Calculated properties

Task: estimate the HISS result for Br2ITl (P63/mmc, hexagonal).
Answer: me* 0.73 m0

Task: estimate the DFT-HSE06 result for the Tb-Y-Au-Zn compound TbY2AuZn2 (P-3m1, trigonal).
Answer: atomic volume 23.2 Å^3/atom

Q: What does WC give for Ba2Ca2OP2 (I4/mmm, tetragonal)?
A: The min. optical phonon freq. at Γ (imag. as negative) is 74.16 cm^-1.

Task: estimate the HSE03+SOC result for La2NCl (R-3m).
Answer: calculated bandgap energy 0.00 eV

Task: estimate the LAK result for the Ca-Mg-Cd-In compound Ca6MgCd3In2 (I4mm, tetragonal).
Answer: density of states N(E) averaged over approximately EF ± 0.4 eV 0.531 states/eV per atom

Task: estimate the DFT-HSE06 result for the V-Mo-Re compound V2MoRe (F-43m, cubic).
Answer: formation energy from the elements -0.33 eV atom⁻¹

Task: estimate the optB88-vdW result for Au2GeS3 (Cc, monoclinic).
Answer: formation energy from the elements -0.15 eV atom⁻¹

Task: estimate the DFT-PBEsol result for InGa3AlSb5 (indium gallium aluminum antimonide) (R3m, rhombohedral).
Answer: compression modulus 49 GPa

Task: estimate the r²SCANh result for Ag4O3S3 (P1, triclinic) (remark: doubtful).
Answer: calculated Eg (direct) 0.859 eV

Q: What does DFT-PBEsol give for Al3Ga2PSb4 (R3m, rhombohedral) (shear strain of +4.5% between the [0001] and [11-20] directions)?
A: The total energy per atom referenced to zero strain is 4.803 meV/atom and the shear stress component is 1.265 GPa.

Task: estimate the PET-OMat-S (machine-learned potential) result for the Ta-Ga compound Ta2Ga (P63/mmc, hexagonal) (remark: without LO-TO splitting).
Answer: highest-frequency Γ mode without LO–TO splitting 223 cm^-1

Task: estimate the DFT-HSE06 result for CSi5 (P3m1, trigonal) (biaxial ε∥ = -1.6%, (0001) plane) (remark: without LO-TO splitting).
Answer: highest-frequency Γ mode without LO–TO splitting 758 cm^-1